Computed values

DFT-PBEsol gives a Mn$_\text{Ni}$ center (next to 8 Fe and 4 Ni) in Ni$_{3}$PtFe$_{3}$ (space group I4mm, No. 107) (on 1 of 15 sublattice sites) (remark: doubtful) a density of electronic states g(E) within roughly 0.4 eV on either side of the Fermi level of 1.179 states/eV per atom, a spin polarisation in the vicinity of the Fermi level of -31.31 %, a cell spin magnetic moment of 43.46 Bohr magnetons and a maximum local spin moment of 2.696 Bohr magnetons.
DFT-HSE06 gives the (100) SnZn$_{2}$GeAs$_{4}$ surface (space group I$\bar{4}$, No. 82) (8.6 Å thick film) a computed lowest direct band-gap energy E$_{dir}$ of 0.940 eV.
DFT-PBEsol gives the (11$\bar{2}$0) AlZnAsS surface (space group R3m, No. 160) (5.9 Å thick film) a computed lowest direct band-gap energy E$_{dir}$ of 1.098 eV.
DFT-HSE06 predicts that the (100) surface of Sc4Ge2O (space group I4/mmm) (8.3 Å film) (remark: doubtful: it includes the strain energy of another functional's geometry) has a surface energy per unit area of 1.3 J m⁻².
DFT-PBEsol gives Li substituting for Ag in PdAu4Ag4 (space group I4/mmm) (1 in 12) a density of electronic states g(E) within roughly 0.4 eV on either side of the Fermi level of 0.252 states/eV per atom.
DFT-PBEsol gives the (010) ordered Sn$_{0.2}$Ge$_{0.8}$Te surface (space group Cm, No. 8) (6.3 Å thick film) a nearest-neighbor distance averaged over all atoms of 2.703 Å, a height difference between the highest and lowest nuclei in the film of 4.291 Å and a minimum atomic pair distance r$_{min}$ of 2.563 Å.
DFT-r2SCAN gives the (11$\bar{2}$0) InCdTlBr$_{6}$ surface (space group P312, No. 149) (14.0 Å thick film) a surface energy per unit area of 0.1 J m⁻².
DFT-PBEsol predicts that a neutral Mn$_\text{As}$ center in MnZr$_{3}$Sc$_{3}$As$_{2}$ (space group P31m, No. 157) (periodic cell with 27 atoms) has a density of electronic states g(E) within roughly 0.4 eV on either side of the Fermi level of 1.113 states/eV per atom, a spin polarisation in the vicinity of the Fermi level of -1.32 %, a cell spin magnetic moment of 1.598 Bohr magnetons and a maximum local spin moment of 2.720 Bohr magnetons.
HSE06+D3(BJ) gives a neutral Vac$_\text{Al}$ center in AlBrI$_{2}$ (space group Cm, No. 8) (periodic cell with 36 atoms) a computed widest gap in the density of states around E$_{F}$ of 2.104 eV and a maximum local spin moment of 0.176 Bohr magnetons.
DFT-PBEsol gives the (001) RhLa$_{3}$Se$_{2}$ surface (space group I4/mmm, No. 139) (8.9 Å thick film) a density of electronic states g(E) within roughly 0.2 eV on either side of the Fermi level of 0.808 states/eV per atom.
DFT-PBEsol predicts that a (110) film of Rh$_{4}$Ir (parent-cubic {210} orientation, thickness of about 8 Å, with replacement of the outermost rhodium by platinum) has a nearest-neighbor distance averaged over all atoms of 2.617 Å, a vertical distance between the top and bottom atoms of 7.443 Å and a distance from a substituent to the closest unsubstituted atom of the slab of 2.613 Å.
DFT-HSE06 predicts that Zr$_{7}$HfC$_{4}$N (space group R3m, No. 160) (remark: doubtful: the average over energy may be far from the value at the Fermi level itself, and can even change the other way) has a density of electronic states g(E) within roughly 0.4 eV on either side of the Fermi level of 0.267 states/eV per atom.
DFT-r2SCAN gives a neutral Vac$_\text{N}$ center (next to 2 Hf, 2 Nb and 2 Zr) in NbZrHf$_{2}$N$_{4}$ (space group P4/mmm, No. 123) (periodic cell with 32 atoms) a density of electronic states g(E) within roughly 0.4 eV on either side of the Fermi level of 0.339 states/eV per atom.
optB88-vdW gives the (100) surface of Hf2Nb3C2N3 (space group C2/m) (4.6 Å film) a workfunction of 4.9 eV.
DFT-HSE06 predicts that U$_{2}$SiGeO$_{8}$ (space group I$\bar{4}$, No. 82) has a computed widest gap in the density of states around E$_{F}$ of 1.745 eV, a computed occupied-unoccupied gap of 1.145 eV and a maximum local spin moment of 1.985 Bohr magnetons.
PET-MAD-S 1.6 (machine-learned potential) predicts that Cd$_{3}$ZnY$_{2}$Mg (space group Cm, No. 8) has a modulus of rigidity (Hill average) of 25.17 GPa, a Young's modulus E in the Hill approximation of 65.98 GPa, a highest phonon frequency at q = 0 for the cell used in the calculation of 266.8 cm⁻¹, an enthalpy of mixing ΔH$_{mix}$ from the C2/m end members MgY$_{2}$Zn$_{4}$ and MgY$_{2}$Cd$_{4}$ of 12.74 meV atom⁻¹, a Poisson's ratio (Hill) of 0.311 and a longitudinal sound velocity v$_{l}$ (polycrystalline) of 3.844 km s⁻¹.
MS-B86bl predicts that SrAg2InGa (space group Imm2) has a density of electronic states g(E) within roughly 0.4 eV on either side of the Fermi level of 0.439 states/eV per atom.
DFT-r2SCAN predicts that AgMg$_{3}$Sr$_{4}$ (space group P4/mmm, No. 123) has an E$_{form}$ of -0.1 eV per atom.
r²SCAN+rVV10 predicts that Ge$_{2}$Sb$_{4}$STe$_{7}$ (space group Pm, No. 6) has a lattice parameter along the a axis of 7.260 Å, a unit-cell edge length b of 4.197 Å and a c-axis lattice parameter of 14.06 Å.
DFT-HSE06 predicts that a neutral Vac$_\text{Se}$ center (site 2 of 3) in Zn$_{8}$S$_{4}$Se$_{3}$Te (space group P3m1, No. 156) (periodic cell with 48 atoms) has a computed widest gap in the density of states around E$_{F}$ of 1.165 eV and a computed occupied-unoccupied gap of 1.165 eV.
DFT-HSE06 predicts that HgPb$_{5}$Se$_{6}$ (space group C2/m, No. 12) has a computed bandgap energy of 0.6 eV.
r²SCAN+rVV10 predicts that a sheet of TiHf$_{3}$S$_{4}$Se$_{4}$ (space group Cm, No. 8) (number of layers: 1) has a directionally averaged hole effective mass (harmonic mean) of 0.197 mₑ.
r²SCAN+rVV10 predicts that a Br$_\text{Se}$ center in a sheet of Mo$_{2}$S$_{2}$SeTe (on 1 of 6 sublattice sites) has a cell spin magnetic moment of 1 Bohr magnetons and a maximum local spin moment of 0.429 Bohr magnetons.
DFT-HSE06 gives a neutral Vac$_\text{Co}$ center (site 3 of 3) in NiCo$_{3}$Ge$_{8}$ (space group C2, No. 5) (36-atom supercell, elemental reference states) (remark: doubtful: it includes the strain energy of another functional's geometry) a formation enthalpy of 0.9 eV.
DFT-PBEsol gives In substituting for W in D019 WIr3 (space group P63/mmc) (1 in 6) a density of electronic states g(E) within roughly 0.4 eV on either side of the Fermi level of 0.454 states/eV per atom.
DFT-r2SCAN predicts that a neutral Vac$_\text{O}$ center (next to 2 Ir and 1 Ru) in Ir$_{3}$RuO$_{8}$ (space group R$\bar{3}$, No. 148) (24-atom supercell, elemental reference states) has a formation enthalpy of 3.9 eV.
r²SCAN+SOC predicts that Cu$_{6}$NiRh (space group P4/mmm, No. 123) has a density of electronic states g(E) within roughly 0.4 eV on either side of the Fermi level of 0.747 states/eV per atom.
mTASK gives the (110) CuYP surface (space group I4$_{1}$md, No. 109) (5.5 Å thick film) an ionisation energy of 2.8 eV.
mBEEF gives a neutral Vac$_\text{W}$ center in Al$_{3}$W (space group Pmm2, No. 25) (32-atom supercell, W-rich conditions) (remark: doubtful: it includes the strain energy of another functional's geometry) a formation enthalpy of 1.5 eV.
DFT-r2SCAN gives the (0001) surface of Mg4Rh2Ag3 (space group P-3m1) (8.4 Å film) a surface energy per unit area of 1.2 J m⁻².
optB88-vdW predicts that the (11-20) surface of Sr2PtAl (space group R3m) (6.5 Å film) (remark: doubtful: it includes the strain energy of another functional's geometry) has a surface energy per unit area of 0.7 J m⁻².
DFT-PBEsol predicts that Ti$_{2}$CdMgN$_{4}$ (space group Pc, No. 7) has an average electron effective mass of 1.19 mₑ.